Calculated properties

compound; case; method; remark; electric quadrupole coupling constant C_Q of the O-17 nucleus [MHz]
amorphous phase of InGaZnO4 (3 K/ps quench); "O atom (bonded to 1 In, 1 Ga and 1 Zn; 3.91 Å from the defect) at an O vacancy (charge +2; the missing O was bonded to 3 In; nearest metals In at 1.9 Å, In at 2.3 Å, In at 2.3 Å, Ga at 3.0 Å and Ga at 3.5 Å)"; LAK on r2SCAN geometries; "such values missed their lab check; a learned potential made the glass"; -4.69